Calculated properties

## m-zirconium oxide, C(O) defect, charge -1, spin 1/2, on the O site with 4 Zr at a mean 2.21 Å, about C1 symmetry, nucleus: Zr with 6 O at 2.05 to 2.31 Å and 1 C at 2.28 Å, 2.28 Å from the atom with the most spin
r2SCAN on HSE06 geometries results
remark: this charge is never the stable one
⁹¹Zr quadrupole coupling constant CQ: -21.5 MHz
atomic spin population (Voronoi partitioning): 0.090 electrons

## hafnium zirconate (Pc), La(Zr) defect, polar orthorhombic phase, Hf and Zr in alternate (001) planes, charge 0, spin 1/2, about C1 symmetry, nucleus: Zr with 7 O at 2.02 to 2.28 Å, 2.12 Å from the atom with the most spin
r2SCAN on HSE06 geometries results
remark: a lower, rearranged state exists
⁹¹Zr quadrupole coupling constant CQ: 36.8 MHz
atomic spin population (Voronoi partitioning): -0.012 electrons